{"compound": "magnesium- and zirconium-codoped wurtzite GaN, with 16.7% and 16.7% of cation sites occupied, respectively", "system": "(0001) monodomain film, in-plane biaxial strain 0%, a single quasi-random Ga32Mg8Zr8N48 configuration", "method": "DFT (LDA)", "remark": "not checked against measurements", "elastic constant C11 [GPa]": 282, "elastic constant C12 [GPa]": 135, "elastic constant C13 [GPa]": 115, "elastic constant C33 [GPa]": 241, "elastic constant C44 [GPa]": 75}
{"compound": "polar orthorhombic (Pca21) HfO2 with Ti on 6.25% of the cation sites", "system": "fully relaxed, one Hf30Ti2O64 special quasirandom structure (SQS), single-domain, x_1 along the long axis and x_3 along P, with P referenced to fluorite", "method": "DFT (LDA)", "remark": "not checked against measurements", "elastic constant C11 [GPa]": 416, "elastic constant C22 [GPa]": 414, "elastic constant C33 [GPa]": 400, "elastic constant C23 [GPa]": 136, "elastic constant C13 [GPa]": 127, "elastic constant C12 [GPa]": 164}
{"compound": "w-ZnO:Ca with Ca at 16.7% of cation sites", "system": "zero stress, single Zn40Ca8O48 SQS, monodomain state", "method": "r²SCAN+rVV10", "remark": "not checked against measurements", "elastic constant C11 [GPa]": 186, "elastic constant C12 [GPa]": 123, "elastic constant C13 [GPa]": 111, "elastic constant C33 [GPa]": 155, "elastic constant C44 [GPa]": 34}
{"compound": "polar orthorhombic (Pca21) HfO2 with Al on 6.25% of the cation sites and compensating vacancies on 1.56% of the O sites", "system": "(111) film at +1% biaxial strain, one quasi-random Hf30Al2O63 cell, single domain, axis 1 the long one and 3 along the polarization as counted from fluorite", "method": "DFT-PBEsol", "remark": "not checked against measurements", "elastic constant C11 [GPa]": 305, "elastic constant C22 [GPa]": 368, "elastic constant C33 [GPa]": 382, "elastic constant C23 [GPa]": 123, "elastic constant C13 [GPa]": 90, "elastic constant C12 [GPa]": 112}
{"compound": "w-GaN:Sc with Sc at 41.7% of cation sites", "system": "(0001) monodomain film, in-plane biaxial strain +1%, a single quasi-random Ga28Sc20N48 configuration", "method": "DFT-r2SCAN", "remark": "not checked against measurements", "elastic constant C11 [GPa]": 266, "elastic constant C12 [GPa]": 133, "elastic constant C13 [GPa]": 122, "elastic constant C33 [GPa]": 179, "elastic constant C44 [GPa]": 82}
{"compound": "wurtzite ZnO with Cd on 41.7% of the cation sites", "system": "stress-free, one quasi-random Zn28Cd20O48 cell, single domain", "method": "r²SCAN+rVV10", "remark": "not checked against measurements; the gap is narrow, which makes responses unsure", "elastic constant C11 [GPa]": 170, "elastic constant C12 [GPa]": 119, "elastic constant C13 [GPa]": 109, "elastic constant C33 [GPa]": 166, "elastic constant C44 [GPa]": 25}
{"compound": "Ca-doped polar orthorhombic (Pca2_1) ZrO2 with Ca on 3.12% of cation sites, compensating vacancies on 1.56% and uncompensated vacancies on 1.56% of the O sites", "system": "fully relaxed, one Zr31CaO62 special quasirandom structure (SQS), single-domain, x_1 along the long axis and x_3 along P, with P referenced to fluorite", "method": "r²SCAN+rVV10", "remark": "not checked against measurements", "elastic constant C11 [GPa]": 358, "elastic constant C22 [GPa]": 365, "elastic constant C33 [GPa]": 360, "elastic constant C23 [GPa]": 123, "elastic constant C13 [GPa]": 114, "elastic constant C12 [GPa]": 145}
{"compound": "w-Al0.75Sc0.25N:La with La at 16.7% of cation sites", "system": "(0001) monodomain film, in-plane biaxial strain -3%, a single quasi-random Al28Sc12La8N48 configuration", "method": "DFT-r2SCAN", "remark": "not checked against measurements", "elastic constant C11 [GPa]": 227, "elastic constant C12 [GPa]": 140, "elastic constant C13 [GPa]": 112, "elastic constant C33 [GPa]": 261, "elastic constant C44 [GPa]": 50}
{"compound": "o-ZrO2 (Pca2₁, polar) with 6.25% of O sites vacant and uncompensated", "system": "cell and ions relaxed to zero stress, Zr32O60 cell, single-domain state, 1 along the long axis, 3 along P measured from the fluorite phase", "method": "DFT (LDA)", "remark": "not checked against measurements", "elastic constant C11 [GPa]": 376, "elastic constant C22 [GPa]": 354, "elastic constant C33 [GPa]": 271, "elastic constant C23 [GPa]": 112, "elastic constant C13 [GPa]": 118, "elastic constant C12 [GPa]": 166}
{"compound": "wurtzite ZnO with Mg on 58.3% of the cation sites", "system": "stress-free, one quasi-random Mg28Zn20O48 cell, single domain", "method": "DFT-HSE06", "remark": "not checked against measurements", "elastic constant C11 [GPa]": 207, "elastic constant C12 [GPa]": 110, "elastic constant C13 [GPa]": 97, "elastic constant C33 [GPa]": 178, "elastic constant C44 [GPa]": 52}
{"compound": "polar orthorhombic (Pca21) HfO2 with Mg on 3.12% of the cation sites and compensating vacancies on 1.56% of the O sites", "system": "(001) film, -2% biaxial strain, Hf31MgO63 SQS cell, single domain, axis 1 = long axis, axis 3 ∥ P (fluorite reference)", "method": "DFT (LDA)", "remark": "not checked against measurements", "elastic constant C11 [GPa]": 467, "elastic constant C22 [GPa]": 413, "elastic constant C33 [GPa]": 437, "elastic constant C23 [GPa]": 160, "elastic constant C13 [GPa]": 156, "elastic constant C12 [GPa]": 213}
{"compound": "polar orthorhombic (Pca21) ZrO2 with Nd on 12.5% of the cation sites and compensating vacancies on 3.12% of the O sites", "system": "fully relaxed, one Zr28Nd4O62 special quasirandom structure (SQS), single-domain, x_1 along the long axis and x_3 along P, with P referenced to fluorite", "method": "DFT-HSE06", "remark": "not checked against measurements; the polar phase is strongly distorted", "elastic constant C11 [GPa]": 284, "elastic constant C22 [GPa]": 391, "elastic constant C33 [GPa]": 373, "elastic constant C23 [GPa]": 129, "elastic constant C13 [GPa]": 79, "elastic constant C12 [GPa]": 109}
{"compound": "calcium- and titanium-codoped wurtzite AlN, with 8.33% and 8.33% of cation sites occupied, respectively", "system": "(0001) monodomain film, in-plane biaxial strain +2%, a single quasi-random Al40Ca4Ti4N48 configuration", "method": "DFT-r2SCAN", "remark": "not checked against measurements", "elastic constant C11 [GPa]": 310, "elastic constant C12 [GPa]": 115, "elastic constant C13 [GPa]": 111, "elastic constant C33 [GPa]": 249, "elastic constant C44 [GPa]": 112}
{"compound": "polar orthorhombic (Pca21) HfO2 with Er on 6.25% of the cation sites and compensating vacancies on 1.56% of the O sites", "system": "fully relaxed, one Hf30Er2O63 special quasirandom structure (SQS), single-domain, x_1 along the long axis and x_3 along P, with P referenced to fluorite", "method": "DFT-PBEsol", "remark": "not checked against measurements", "elastic constant C11 [GPa]": 372, "elastic constant C22 [GPa]": 381, "elastic constant C33 [GPa]": 378, "elastic constant C23 [GPa]": 128, "elastic constant C13 [GPa]": 118, "elastic constant C12 [GPa]": 149}
{"compound": "w-Al0.83Sc0.17N:Y with Y at 4.17% of cation sites", "system": "zero stress, single Al38Sc8Y2N48 SQS, monodomain state", "method": "DFT-r2SCAN", "remark": "not checked against measurements", "elastic constant C11 [GPa]": 330, "elastic constant C12 [GPa]": 141, "elastic constant C13 [GPa]": 123, "elastic constant C33 [GPa]": 275, "elastic constant C44 [GPa]": 102}
{"compound": "w-Al0.83Sc0.17N:Y with Y at 16.7% of cation sites", "system": "zero stress, single Al32Sc8Y8N48 SQS, monodomain state", "method": "r²SCAN+rVV10", "remark": "not checked against measurements", "elastic constant C11 [GPa]": 276, "elastic constant C12 [GPa]": 145, "elastic constant C13 [GPa]": 126, "elastic constant C33 [GPa]": 224, "elastic constant C44 [GPa]": 89}